crystal & space group & system & method & remark & substitution energy [eV] \\
\hline
PbCO$_2$Cl & #12 & P$_\text{C}$, 1-in-8 replacement & TM & doubtful: it includes the strain energy of another functional's geometry & 0.13 \\
1T-PtSe2 & P-3m1 & Sn substituting for Pt, 1 in 9 & r²SCAN+D3(BJ) & - & 0.04 \\
1T-SiTe$_2$ & #164 & Ag$_\text{Si}$, 1-in-9 replacement & MS-B86bl & doubtful: it includes the strain energy of another functional's geometry & 0.04 \\
MgHgSeTe & #160 & In$_\text{Hg}$, 1-in-7 replacement & MS2 & doubtful: it includes the strain energy of another functional's geometry & -0.26 \\
Cu$_2$CaSb$_2$O$_4$Se$_2$ & #2 & P$_\text{Se}$, 1-in-8 replacement & LDA & doubtful: it includes the strain energy of another functional's geometry & 1.01 \\
Ti3MoGa2 & P4/mmm & Al substituting for Ga, 1 in 8 & r²SCAN & - & 0.20 \\
MgHgZn2Te4 & I-4 & B substituting for Zn (site 1 of 2), 1 in 8 & PET-OMat-S+D3(BJ) (machine-learned potential) & - & 2.50 \\
NiNbHfGe$_2$ & #12 & W$_\text{Hf}$, 1-in-6 replacement & PET-OMAD-S (machine-learned potential) & - & 2.45 \\
Ga$_5$Co & #140 & Cd$_\text{Ga}$ (2-fold site), 1-in-20 replacement & PBEsol & - & 0.89 \\
AlPS3Se & P1 & Co substituting for Al, 1 in 6 & PBEsol & - & 2.67 \\
cubic V$_2$ZrO$_7$ & #205 & As$_\text{O}$ (next to 1 V), 1-in-28 replacement & r²SCAN & - & 5.69 \\
Y2ZnSn & P-1 & In substituting for Sn, 1 in 8 & LDA & doubtful: it includes the strain energy of another functional's geometry & 0.77 \\